Simulation summary

InAl₃AsPSb₂ [Pmm2], Si-for-As substitution, 1 in 4 / PBE (remark: doubtful) / substitution energy: 1.6 eV
In₃PAsSb [Cm], neutral Sb on the As site, 36-atom cell, from the pure elements / PET-OMat-S (machine-learned potential) / formation energy: 0.3 eV
strontium fluoride(001) slab [Pnma], 11.1 Å film / PBE0@PBE / theoretical smallest direct gap: 8.851 eV
SbGaSe₂Te [Cm], nanosheet, 1 layer / r²SCAN+D3(BJ) (remark: doubtful) / work function: 5.1 eV
HfSiC₂(112̄0) slab [P3m1], 8.3 Å film / PBE / ionization potential: 3.6 eV
InGaN₂ [P4̄m2], neutral Ga vacancy, 32-atom cell, from the pure elements / PBE+D3(BJ) (remark: doubtful: it includes the strain energy of another functional's geometry) / formation energy: 7.4 eV
Au₂InGa₂ [P6₃/mmc] / PBE / volume: 21 Å³ per atom
In₂NP [P3m1], neutral Li interstitial defect, 36-atom cell, from the pure elements / SevenNet-0 (machine-learned potential) / formation energy: -0.6 eV